First-principles data

Ge dangling bond with three Ge back-bonds in the near-interface region of Ge(001) covered by GeO₂, 1.5 Å into the Ge from interface 2, total charge 0, reaction: Ge• + HF → Ge-F + H by r2SCAN (remark: one path at one site in one model; the released atom ends up bonded, not free; not checked against measurements) -> ΔE‡ (forward) 1.56 eV, ETS − EFS 0.48 eV, reaction energy 1.09 eV
threefold-coordinated Ga atom with one dangling bond and three N neighbours, near the interface between SiO₂ and the polar faces of Al₀.₂₅Ga₀.₇₅N, 0.6 Å into the Al0.25Ga0.75N from interface 1, the metal face, (0001), of Al0.25Ga0.75N against SiO2, total charge 0, reaction: among the atoms of Ga-Cl + H2O, a step that breaks Al-Cl and forms Al-O by r2SCAN+rVV10 (remark: one path at one site in one model; a more direct path may be much lower; may include a change elsewhere in the stack; the reactants have a lower arrangement; not checked against measurements) -> ΔE‡ (forward) 0.39 eV